First-principles data

GGA-PBEsol predicts that MgZn3O4 in P-43m (at 6 GPa) has a mean atomic volume of 11.4 A^3/atom.
r²SCAN0+SOC gives Y2Si2O7 in Fd-3m a calculated bandgap energy of 7.89 eV.
HSE gives B₂NP in #156 (remark: without LO-TO splitting) a highest phonon wavenumber at q = 0 (without LO–TO splitting) of 1012 cm⁻¹.
r²SCAN gives TiNbWAl in #99 an electron-phonon resistivity at 300 K of 56.1 μΩ-cm.
r²SCAN+D3(BJ) predicts that OsOI₂ in #71 has a mass density of 7.732 g/cm3, an average nearest-neighbor distance of 2.296 Å, a lattice parameter a of 3.744 Å, a unit-cell parameter b of 4.030 Å, a unit-cell edge length c of 13.09 Å and an I-site bond length averaged over the 2 nearest neighbours of 2.720 Å.
r²SCAN predicts that LaLuCu₂O₂Te₂ in #99 has an E_f of -1.99 eV/atom.
rVV10 gives PtPdSe4 in P21/c (+1.5% biaxial strain in the (001) plane) (remark: without LO-TO splitting) a highest phonon wavenumber at q = 0 (without LO–TO splitting) of 230 cm⁻¹.
GGA-PBEsol predicts that NaCaSeCl in #160 has a stiffness matrix element C33 of 38.27 GPa, a stiffness matrix element C44 of 13.33 GPa, a Poisson's ratio (Voigt–Reuss–Hill average) of 0.266, an isotropic aggregate V_P of 4.086 km/s, an aggregate shear-wave velocity V_S of 2.306 km/s and a θ_D^el of 261.6 K.
AM05 predicts that Zr3AlC2N2 in P3m1 has a mean atomic volume of 13.7 A^3/atom.
GGA-PBEsol gives ordered KYSe₁.₅S₀.₅ in #8 (remark: doubtful: it relaxed to a cell whose proportions differ from the given one's by over 8%) a low-frequency dielectric constant of 12.7.
optB88-vdW gives LaAg in #221 (same cell size and shape as LaIn) a D(E) averaged from about 0.2 eV below to about 0.2 eV above E_F of 1.136 states/eV per atom and a mean magnitude of the group velocity on the Fermi surface of 4.110 10⁵ m/s.
GGA-PBEsol gives ilmenite-type zinc metagermanate in #148 a low-frequency dielectric constant of 15.2.
GGA-PBEsol gives MgGdPtGe₂ in #119 (remark: without LO-TO splitting) a highest phonon wavenumber at q = 0 (without LO–TO splitting) of 310 cm⁻¹.
r²SCAN gives YRh₂NiB in #123 a lowest zone-center optical phonon frequency (negative if imaginary) of 92.74 cm⁻¹.
vdW-DF-cx predicts that Sc3H2FBr3I3 in Cm has a ΔH_mix relative to ScHBrI (R3m) and ScFBrI (R3m) of -0.960 meV per atom.
SCC-DFTB (tight binding) gives cubic diamond (carbon) (+3% [110]/[001] shear strain) a strain energy E_s of 10.08 meV per atom and a shear stress component of 19.13 GPa.
HSE predicts that RbMgTeI in P3m1 has a calculated bandgap energy of 3.27 eV.
PET-MAD-S 1.6 (machine-learned potential) predicts that ZnCdSn3O8 in Cm (+1% uniaxial strain along [010]) has a strain energy E_s of 0.900 meV per atom and a uniaxial normal stress (compression negative) of 2.256 GPa.
MACE-MPA-0 (machine-learned potential) gives MgO2 in Pa-3 (-0.5% biaxial strain in the (001) plane) a strain energy E_s of 0.316 meV per atom and an average of the two in-plane principal stresses (tension taken as positive) of -1.041 GPa.
HSE predicts that MoHgInF₆ in #149 (same cell size and shape as MoZnInF₆) has an average nearest-neighbor distance of 2.136 Å and a Hg-site bond length averaged over the 6 nearest neighbours of 2.280 Å.
GGA-PBEsol gives Au2Ag in I4/mmm a mean atomic volume of 17.0 A^3/atom.
MS-B86bl gives ordered Ga₀.₂₅Al₀.₇₅As₀.₅P₀.₅ in #156 an E_f of -0.54 eV/atom.
HSE predicts that ordered GeS₀.₂₅Se₀.₂₅Te₀.₅ in #160 (at 3 gigapascals) has a calculated bandgap energy of 0.52 eV.
GGA-PBEsol predicts that Ta₄CoP in #97 has a stiffness matrix element C33 of 430.4 GPa, a stiffness matrix element C44 of 139.6 GPa, a directionally averaged bare plasma frequency of 1.671 eV, an ab-plane unscreened plasma frequency of 1.687 eV, a Drude plasma energy ħω_p along the c axis of 1.639 eV and a bulk resistivity × MFP, directional mean of 48.97 10⁻¹⁶ Ω m².